First-principles data

r2SCAN predicts that ZrV3C (space group Pnma) has a plasma frequency of 2.99 eV, a √⟨v_F²⟩ of 2.28 ×10⁵ m/s, a product of resistivity and mean free path of 13.6 ×10⁻¹⁶ Ω m², a plasma frequency along the direction where it is lowest of 1.95 eV, a plasma frequency along the direction where it is highest of 3.96 eV and a resistivity–mean free path product along the best axis of 7.97 ×10⁻¹⁶ Ω m².
r2SCAN gives W2Mo6Cr (space group P-3m1) a tungsten 5d occupation number per atom of 4.9, a DOS-weighted average of E − E_F over occupied W 5d states of -3.09 eV, a molybdenum 4d occupation number per atom of 5.2, a DOS-weighted average of E − E_F over occupied Mo 4d states of -2.95 eV, a chromium 3d occupation number per atom of 5.0 and a DOS-weighted average of E − E_F over occupied Cr 3d states of -2.23 eV.
r2SCAN gives TaCrP4 (space group #8) a N(E_F) of 0.25 per eV per atom.
HSE06 gives GdCrPoO6 (space group P-31c) a calculated band gap E_g of 1.94 eV.
r2SCAN gives SrCo2Zn9 (space group I41/amd) a mean atoms-in-molecules (AIM) basin volume for Sr of 18.2 Å3, a mean atoms-in-molecules (AIM) basin volume for Co of 14.3 Å3 and a mean atoms-in-molecules (AIM) basin volume for Zn of 15.3 Å3.
r2SCAN+rVV10 predicts that AgSeH (space group Aem2) has a heat of formation of -0.03 eV/atom.
r2SCAN gives Au3Zn5 (space group #12) a DOS(E_F) (with SOC) of 0.15 per eV per atom.
r2SCAN predicts that Sr2Au3As (space group #69) has a shortest Au–As distance of 2.59 Å and a shortest Sr–Au distance of 3.33 Å.